[LDA] Ir₃Se₂Te₄ in C2/m, (110) surface, 15.4 Å film (remark: doubtful: it includes the strain energy of another functional's geometry): surface energy σ = 1.48 J/m^2
[HSEsol] FeMnLaSi₂ in I4̄m2, (100) surface, 4.0 Å film (remark: doubtful: it includes the strain energy of another functional's geometry): surface energy σ = 1.66 J/m^2
[LDA] Ga₄Zn₄Y₃ in C2/m, Oᵢ⁰ center, 33-atom cell: density of electronic states g(E) within roughly 0.4 eV on either side of the Fermi level = 0.263 states/eV per atom
[HSE12s] V₂MnO₄ in I4₁/amd, Co_V center, 1 in 8 (remark: not the ground state): total spin magnetic moment of the cell = 36 μB, highest spin magnetic moment among all atomic sites = 4.297 μB
[vdW-DF3-opt1] Ti3MoRh2 in P4/mmm, (110) surface, 8.8 Å film: electron work function = 4.50 eV
[r²SCAN] Ti3MoSi4 in Pmmm: unit-cell parameter a = 3.506 Å, unit-cell parameter b = 4.371 Å, lattice parameter c = 7.516 Å
[r2SCAN+SOC] Al₅BN₃As₃ in P3m1: density of electronic states g(E) within roughly 0.4 eV on either side of the Fermi level = 0.073 states/eV per atom
[r²SCAN] SnIn₂S₅ in P1, Al_In center (site 1 of 2), 1 in 8: energy of substitution = -1.22 eV
[r²SCAN] Ni₂ScSb in P6₃/mmc, (101̄0) surface, 7.2 Å film: calculated bandgap energy = 0.00 eV
[PBEsol] AlAgSiTeSe₃ in P1: transverse acoustic velocity vT in polycrystalline form = 1.997 km s⁻¹, Debye temperature ΘD from the average sound velocity = 225.4 K
[PBEsol] Ga₅NP₂As₂ in Imm2, V_Ga⁰ center (next to 1 As and 3 P), 30-atom cell: density of electronic states g(E) within roughly 0.4 eV on either side of the Fermi level = 0.177 states/eV per atom
[r²SCAN] La6In2CO in Fm-3m, Si substituting for C, 1 in 4: density of electronic states g(E) within roughly 0.4 eV on either side of the Fermi level = 0.527 states/eV per atom